Computed values

compound, space group, functional, result
rock salt NbC, "Fm-3m, cubic", r²SCAN, average DOS within approximately ±0.4 eV of the Fermi level 0.340 states/eV per atom
antiperovskite MgCNi3, -, revPBE, cell volume per atom 11.4 Å³ per atom